Computed values

compound & case & functional & remark & Maxwellian electron-impact ionization rate coefficient at Te = 2 eV [m³/s] & Maxwellian electron-impact ionization rate coefficient at Te = 3 eV [m³/s] & Maxwellian electron-impact ionization rate coefficient at Te = 5 eV [m³/s] & Maxwellian electron-impact ionization rate coefficient at Te = 10 eV [m³/s] \\
\hline
gaseous BiS & name: bismuth monosulfide & binary-encounter-Bethe (BEB) theory on Hartree-Fock orbitals with an ωB97M-V threshold & not checked against measurements & 8.1e-16 & 4.8e-15 & 2.3e-14 & 8.8e-14 \\
gaseous Et2S & name: diethyl sulfide & binary-encounter-Bethe (BEB) theory on Hartree-Fock orbitals with an ωB97M-V threshold & not checked against measurements & 5.2e-16 & 3.5e-15 & 2.1e-14 & 1e-13 \\
gaseous CoMe(CO)3 & name: tricarbonyl(methyl)cobalt & binary-encounter-Bethe (BEB) theory on Hartree-Fock orbitals with an ωB97M-V threshold & not checked against measurements; its ionization threshold is unsure; Hartree-Fock's electronic state may differ from DFT's; a ground state's spin is unsure & 5.8e-16 & 3.2e-15 & 1.6e-14 & 8.2e-14 \\
gaseous HOCl & name: hypochlorous acid & binary-encounter-Bethe (BEB) theory on Hartree-Fock orbitals with an ωB97M-V threshold & not checked against measurements & 7.2e-17 & 7e-16 & 5.2e-15 & 3e-14 \\
gaseous GeClBr2 & name: dibromochlorogermyl radical & binary-encounter-Bethe (BEB) theory on Hartree-Fock orbitals with an ωB97M-V threshold & not checked against measurements & 3.4e-16 & 3e-15 & 2e-14 & 1e-13 \\
gaseous TeI3 & name: tellurium triiodide & binary-encounter-Bethe (BEB) theory on Hartree-Fock orbitals with an ωB97M-V threshold & not checked against measurements & 1.2e-15 & 8.4e-15 & 4.5e-14 & 1.9e-13 \\
gaseous RhCl2Br & name: bromodichlororhodium & binary-encounter-Bethe (BEB) theory on Hartree-Fock orbitals with an ωB97M-V threshold & not checked against measurements; Hartree-Fock's electronic state may differ from DFT's; a ground state's spin is unsure & 3.7e-16 & 3.1e-15 & 2e-14 & 1e-13 \\
gaseous Zr(OtBu)3 & name: tris(tert-butoxo)zirconium & binary-encounter-Bethe (BEB) theory on Hartree-Fock orbitals with an ωB97M-V threshold & not checked against measurements; Hartree-Fock's electronic state may differ from DFT's & 1.6e-15 & 8.5e-15 & 4.9e-14 & 2.6e-13 \\
gaseous BH3(NCMe) & name: (acetonitrile)trihydridoboron & binary-encounter-Bethe (BEB) theory on Hartree-Fock orbitals with an ωB97M-V threshold & not checked against measurements & 2.5e-16 & 2e-15 & 1.3e-14 & 6.4e-14 \\
gaseous GaCl2(OCH2CF3) & name: dichloro(2,2,2-trifluoroethoxo)gallium & binary-encounter-Bethe (BEB) theory on Hartree-Fock orbitals with an ωB97M-V threshold & not checked against measurements & 1.4e-16 & 1.5e-15 & 1.3e-14 & 8.2e-14 \\
gaseous OsOCl4 & name: tetrachlorooxoosmium & binary-encounter-Bethe (BEB) theory on Hartree-Fock orbitals with an ωB97M-V threshold & not checked against measurements; its ionization threshold is unsure; Hartree-Fock's electronic state may differ from DFT's & 2.2e-16 & 2.3e-15 & 1.8e-14 & 1e-13 \\
gaseous WBr6 & name: tungsten hexabromide & binary-encounter-Bethe (BEB) theory on Hartree-Fock orbitals with an ωB97M-V threshold & not checked against measurements; Hartree-Fock's electronic state may differ from DFT's & 8.1e-16 & 6.8e-15 & 4.3e-14 & 2.1e-13 \\
gaseous OsO4 & name: osmium tetroxide & binary-encounter-Bethe (BEB) theory on Hartree-Fock orbitals with an ωB97M-V threshold & not checked against measurements; its ionization threshold is unsure; Hartree-Fock's electronic state may differ from DFT's & 4.8e-17 & 6.1e-16 & 5.7e-15 & 4e-14 \\
gaseous BeMe2 & name: dimethylberyllium & binary-encounter-Bethe (BEB) theory on Hartree-Fock orbitals with an ωB97M-V threshold & not checked against measurements & 1.5e-16 & 1.4e-15 & 1e-14 & 5.6e-14 \\
gaseous Ta(NtBu)F & name: (tert-butylimido)fluorotantalum & binary-encounter-Bethe (BEB) theory on Hartree-Fock orbitals with an ωB97M-V threshold & not checked against measurements; Hartree-Fock's electronic state may differ from DFT's; spin-contaminated & 1e-15 & 5.8e-15 & 2.9e-14 & 1.3e-13 \\
gaseous Pt(PF3)3 & name: tris(trifluorophosphine)platinum & binary-encounter-Bethe (BEB) theory on Hartree-Fock orbitals with an ωB97M-V threshold & not checked against measurements; Hartree-Fock's electronic state may differ from DFT's & 3e-16 & 2.3e-15 & 1.6e-14 & 9.6e-14 \\
gaseous MoH2F & name: fluorodihydridomolybdenum & binary-encounter-Bethe (BEB) theory on Hartree-Fock orbitals with an ωB97M-V threshold & not checked against measurements; Hartree-Fock's electronic state may differ from DFT's & 1.7e-16 & 1.4e-15 & 8.9e-15 & 4.6e-14 \\
gaseous AlCl3(C2H4) & name: trichloro(ethylene)aluminium & binary-encounter-Bethe (BEB) theory on Hartree-Fock orbitals with an ωB97M-V threshold & not checked against measurements & 2.3e-16 & 2.4e-15 & 1.9e-14 & 1.1e-13 \\
gaseous HfCpMe3 & name: (cyclopentadienyl)trimethylhafnium & binary-encounter-Bethe (BEB) theory on Hartree-Fock orbitals with an ωB97M-V threshold & not checked against measurements; Hartree-Fock's electronic state may differ from DFT's & 8e-16 & 5.8e-15 & 3.5e-14 & 1.7e-13 \\
gaseous AsH(OMe) & name: hydrido(methoxo)arsenic & binary-encounter-Bethe (BEB) theory on Hartree-Fock orbitals with an ωB97M-V threshold & not checked against measurements & 3.5e-16 & 2.3e-15 & 1.3e-14 & 6.1e-14 \\
gaseous WCl5(OH) & name: pentachloro(hydroxo)tungsten & binary-encounter-Bethe (BEB) theory on Hartree-Fock orbitals with an ωB97M-V threshold & not checked against measurements; Hartree-Fock's electronic state may differ from DFT's & 2.4e-16 & 2.7e-15 & 2.1e-14 & 1.3e-13 \\
gaseous OSiMe3 & name: trimethylsiloxyl radical & binary-encounter-Bethe (BEB) theory on Hartree-Fock orbitals with an ωB97M-V threshold & not checked against measurements & 1.4e-16 & 1.5e-15 & 1.2e-14 & 7.6e-14 \\
gaseous InMe(NEtMe) & name: (ethylmethylamido)(methyl)indium & binary-encounter-Bethe (BEB) theory on Hartree-Fock orbitals with an ωB97M-V threshold & not checked against measurements & 9.1e-16 & 5.2e-15 & 2.7e-14 & 1.3e-13 \\
gaseous NSi2H6 & name: disilylaminyl radical & binary-encounter-Bethe (BEB) theory on Hartree-Fock orbitals with an ωB97M-V threshold & not checked against measurements & 1.6e-16 & 1.6e-15 & 1.2e-14 & 6.7e-14 \\
gaseous Ba(OH)2 & name: dihydroxobarium & binary-encounter-Bethe (BEB) theory on Hartree-Fock orbitals with an ωB97M-V threshold & not checked against measurements; too low, as an outer core shell is left out & 4e-16 & 2.7e-15 & 1.5e-14 & 6.6e-14 \\
gaseous C7F8 & name: octafluorotoluene & binary-encounter-Bethe (BEB) theory on Hartree-Fock orbitals with an ωB97M-V threshold & not checked against measurements & 1.4e-16 & 1.2e-15 & 9.7e-15 & 6.7e-14 \\
gaseous ZrCl(OMe)3 & name: chlorotrimethoxozirconium & binary-encounter-Bethe (BEB) theory on Hartree-Fock orbitals with an ωB97M-V threshold & not checked against measurements; Hartree-Fock's electronic state may differ from DFT's & 3.4e-16 & 3.1e-15 & 2.2e-14 & 1.2e-13 \\
gaseous SeH(vinyl) & name: hydrido(vinyl)selenium & binary-encounter-Bethe (BEB) theory on Hartree-Fock orbitals with an ωB97M-V threshold & not checked against measurements & 4.5e-16 & 3e-15 & 1.6e-14 & 7.4e-14 \\
gaseous MoO2Cl(OMe) & name: chloro(methoxo)dioxomolybdenum & binary-encounter-Bethe (BEB) theory on Hartree-Fock orbitals with an ωB97M-V threshold & not checked against measurements; Hartree-Fock's electronic state may differ from DFT's & 1.2e-16 & 1.4e-15 & 1.1e-14 & 7.2e-14 \\
gaseous Ru(MeCp) & name: (methylcyclopentadienyl)ruthenium & binary-encounter-Bethe (BEB) theory on Hartree-Fock orbitals with an ωB97M-V threshold & not checked against measurements; Hartree-Fock's electronic state may differ from DFT's & 1.9e-15 & 9.1e-15 & 4.1e-14 & 1.7e-13 \\
gaseous LaH(vinyl)2 & name: hydridodivinyllanthanum & binary-encounter-Bethe (BEB) theory on Hartree-Fock orbitals with an ωB97M-V threshold & not checked against measurements; Hartree-Fock's electronic state may differ from DFT's & 1e-15 & 6.3e-15 & 3.2e-14 & 1.4e-13 \\
gaseous Co(C2Me2)(CO)(NO) & name: (2-butyne)(carbonyl)(nitrosyl)cobalt & binary-encounter-Bethe (BEB) theory on Hartree-Fock orbitals with an ωB97M-V threshold & not checked against measurements; its ionization threshold is unsure; Hartree-Fock's electronic state may differ from DFT's; spin-contaminated & 4.8e-16 & 3.1e-15 & 1.9e-14 & 9.9e-14 \\